DFT results

LAK on r2SCAN geometries run on amorphous InGaZnO4 with a low mass density of 5.53 g cm⁻³, O atom (bonded to 2 Ga and 1 Zn at 1.86 to 2.20 Å), no defects, quench #4 (remark: such values missed their lab check; a learned potential made the glass) finished: quadrupole coupling C_Q of ¹⁷O = 6.05 MHz
r2SCAN ΔSCF on r2SCAN+rVV10 geometries run on low-cristobalite SiO2 (101) facet terminated by single silanols at 4.9/nm², C atom (in CH4GaO; bonded to 3 H and Ga) of the adsorbed product of the step O-GaMe2* + H2O → O-GaMe(OH)* + CH4 (earlier: GaMe3 binds at O-H and loses Me as CH4), adsorbed at a surface density of 0.61 × 10¹⁴ per cm² (remark: its lab check passed, but had no case like this; the product may have lower forms) finished: core-level C 1s binding energy (from the vacuum level of the adsorbate-free surface, calibrated to one measured line) = 290.01 eV